Calculated properties

* Ir5Al4Ge (P4/mmm), +1% uniaxial strain along [110]: PBEsol (remark: doubtful: the k-mesh, or the interpolation on it, may be too coarse; without LO-TO splitting) highest Γ-point phonon frequency 433 cm^-1
* SnFe<sub>3</sub>Ge<sub>2</sub> (P6/mmm), -0.5% uniaxial strain along [11-20]: SevenNet-l3i5 (machine-learned potential) (remark: without LO-TO splitting) highest Γ-point phonon frequency 278 cm^-1